Simulation summary

We ran r2SCAN meta-GGA on the (010) surface of Y5Al4 (C2/m) (ending in Y5Al4 over Y5Al4) and found that its E_surf is 1.30 J/m2.

When substitutional Li on the Zn site in ZnAl10O16 (R3m) is calculated with r2SCAN with HSE06 band edges (remark: further charges may be stable), the no. of unpaired electrons for defect charge 0 is 1 and the no. of unpaired electrons for defect charge -1 is 0.00.

When a native Sr interstitial in antiperovskite Sr3SnO (Pm-3m) (in the growth that favours it most) is calculated with r2SCAN+rVV10 with HSE06 band edges (remark: further charges may be stable), the formation energy (charge +2, Fermi level at VBM) is 4.63 eV, the formation energy (charge +1, Fermi level at VBM) is 4.79 eV and the formation energy (charge 0, Fermi level at VBM) is 4.95 eV.

When the CaMoF6 (01-12) surface (R-3) (terminated by F over 2 F) is calculated with r2SCAN+U, the E_surf is 0.30 J/m2.